Simulation summary

According to B3LYP-D4/C-PCM, the first transition state of Ga-Sb bond breaking in the aqueous etching of GaSb by HF (modeled with the GaCl2(H2O)-SbH2 cluster) (3 further explicit waters, etchant at 1 mol/L, a path on which the metal first binds the new group; at this point: Ga-F forms and H transfer) has a Ga–Sb(leaving group) distance of 2.646 Å, an imaginary-mode frequency νi (magnitude) of 143 cm-1, a d(Ga–F) of the forming bond of 2.187 Å and an angle θ between the incipient bond and the bond to the leaving group (LG) of 90 degrees.